{"compound": "bixbyite In2O3", "system": "Fe interstitial defect, +3 charge state with 5 unpaired e⁻, excluding scattering by free carriers", "method": "PBEsol (partly with r²SCAN force constants) + T-matrix and Boltzmann transport", "remark": "the same calculation in r2SCAN missed its lab check on dopants that give free carriers; the defect's scattering is probably a little low; leaves out scattering by the defect's spin or reorientation; rough, as an atom is too loosely held to be harmonic", "defect concentration at which κ_latt(300 K) is 10% below its defect-free value [cm⁻³]": 3.7e+18, "defect concentration at which κ_latt(300 K) is 50% below its defect-free value [cm⁻³]": 7.9e+19}
{"compound": "alpha-Al2O3", "system": "Mn atom occupying an Al lattice site, charge state -1, 5 unpaired electrons, free-carrier scattering neglected, directionally averaged", "method": "HSE06 (partly with r²SCAN force constants) + T-matrix and Boltzmann transport", "remark": "the same calculation in r2SCAN missed its lab check on dopants that give free carriers; the defect's scattering is probably a little low; leaves out scattering by the defect's spin or reorientation", "defect concentration at which κ_latt(300 K) is 10% below its defect-free value [cm⁻³]": 4.6e+19, "defect concentration at which κ_latt(300 K) is 50% below its defect-free value [cm⁻³]": 9.8e+20}
{"compound": "3C-SiC", "space_group": "F-43m", "system": "Ca on C's site, charge +3, 1 unpaired electron, Ca relaxed off the site, no free-carrier scattering", "method": "r²SCAN + T-matrix and Boltzmann transport", "remark": "this method missed its lab check on dopants that give free carriers; the defect's scattering is probably a little low; leaves out scattering by the defect's spin or reorientation; may not be converged in the phonon mesh", "defect concentration at which κ_latt(300 K) is 10% below its defect-free value [cm⁻³]": 2.4e+18, "defect concentration at which κ_latt(300 K) is 50% below its defect-free value [cm⁻³]": 4.1e+19}
{"compound": "zinc-blende AlAs", "space_group": "F-43m", "system": "Fe on Al's site, charge -1, 4 unpaired electrons, no free-carrier scattering", "method": "r²SCAN + T-matrix and Boltzmann transport", "remark": "this method missed its lab check on dopants that give free carriers; the defect's scattering is probably a little low; leaves out scattering by the defect's spin or reorientation", "defect concentration at which κ_latt(300 K) is 10% below its defect-free value [cm⁻³]": 5.5e+18, "defect concentration at which κ_latt(300 K) is 50% below its defect-free value [cm⁻³]": 8.5e+19}